First-principles data

formula; system; functional; remark; result
Ru(acac)3 adsorbed on Al-terminated RuAl(100) precovered with 2.5 CH3 per nm²; 1.61 nm² cell, acac: acetylacetonate; rev-vdW-DF2; -; "shortest bond from adsorbate C to surface Al 2.15 Å; shortest bond from adsorbate O to surface Al 1.84 Å; longest C-C bond length within the adsorbate 1.53 Å; longest Ru-O bond length within the adsorbate 2.35 Å; longest C-O bond length within the adsorbate 1.46 Å"
CH3 adsorbed on Al-terminated γ-TiAl(110) precovered with 4.4 Al(CH3) per nm²; 1.37 nm² cell; rev-vdW-DF2; -; "shortest bond from adsorbate C to surface Al 2.04 Å; C-H bond length within the adsorbate 1.10 Å"
CH* on Al-terminated NiAl(100); -; rev-vdW-DF2; -; "shortest bond from adsorbate C to surface Al 2.15 Å; C-H bond length within the adsorbate 1.11 Å"
CH adsorbed on the N-precovered (12.1 nm⁻²), Al/Sc-terminated Al3Sc(111) surface; 1.16 nm² cell; rev-vdW-DF2; "the surface itself rearranges; the layer rearranges into a higher form than its reference, and a lower one may exist; the layer has a lower arrangement that the search missed; may include a further rebuilding of the surface"; "shortest bond from adsorbate C to surface Al 1.97 Å; shortest bond from adsorbate C to surface Sc 2.36 Å; C-H bond length within the adsorbate 1.11 Å"